{"formula": "surface-bound F atom on Al-terminated Al3Ti(110)", "xc": "rev-vdW-DF2", "minimum bond length from adsorbed-species fluorine to surface aluminum [Å]": 1.90}
{"formula": "fluorine atom adsorbed on the clean (110) facet of RuAl", "case": "coverage 1.00 per nm²", "xc": "rev-vdW-DF2", "min. d(F–Al), adsorbate F to surface Al [Å]": 1.77}
{"formula": "ClF3 adsorbed on bare α-Al2O3(0001)", "case": "coverage 0.73 per nm², intact", "xc": "r2SCAN+rVV10", "remark": "at best metastable, as a reacted form is lower in r2SCAN+rVV10", "min. d(F–Al), adsorbate F to surface Al [Å]": 1.83, "maximum change in Cl–F bond length upon adsorption [Å]": 0.231}